Simulation summary

Within DFT-r2SCAN, orthorhombic Li$_3$AgS$_2$ (space group Ibam, No. 72) is found to have a Bader volume averaged over Li sites of 3.7 Å3, a Bader volume averaged over Ag sites of 23.9 Å3 and a Bader volume averaged over S sites of 34.3 Å3.

Within DFT-r2SCAN, trigonal Eu$_2$H$_3$Br (space group P$\bar{3}$m1, No. 164) is found to have a Bader volume averaged over Eu sites of 19.6 Å3, a Bader volume averaged over H sites of 9.5 Å3 and a Bader volume averaged over Br sites of 33.3 Å3.

orthorhombic Ca$_3$Ni$_4$Si$_4$ (space group Immm, No. 71) was studied in DFT-r2SCAN, where its Bader volume averaged over Ca sites equals 13.1 Å3, its Bader volume averaged over Ni sites equals 17.5 Å3 and its Bader volume averaged over Si sites equals 19.8 Å3.

Within DFT-r2SCAN, tetragonal SrCuAs (space group I4$_1$md, No. 109) is found to have a Bader volume averaged over Sr sites of 18.9 Å3, a Bader volume averaged over Cu sites of 18.7 Å3 and a Bader volume averaged over As sites of 29.4 Å3.

tetragonal Ti$_3$MoCo$_2$ (space group P4/mmm, No. 123) was studied in DFT-r2SCAN, where its Bader volume averaged over Ti sites equals 10.1 Å3, its Bader volume averaged over Mo sites equals 20.0 Å3 and its Bader volume averaged over Co sites equals 17.2 Å3.

Within DFT-r2SCAN, monoclinic PaUO$_5$ (space group C2/c, No. 15) is found to have a Bader volume averaged over Pa sites of 16.1 Å3, a Bader volume averaged over U sites of 15.9 Å3 and a Bader volume averaged over O sites of 16.3 Å3.

Within DFT-r2SCAN, tetragonal Y$_2$Zn$_4$Ga$_3$Al (space group P$\bar{4}$m2, No. 115) is found to have a Bader volume averaged over Y sites of 16.6 Å3, a Bader volume averaged over Zn sites of 18.4 Å3, a Bader volume averaged over Ga sites of 20.0 Å3 and a Bader volume averaged over Al sites of 12.7 Å3.

Ca3Cu2Ge4 (space group C2/m) was studied in DFT-r2SCAN, where its Bader volume averaged over Ca sites equals 13.9 Å3, its Bader volume averaged over Cu sites equals 17.0 Å3 and its Bader volume averaged over Ge sites equals 26.5 Å3.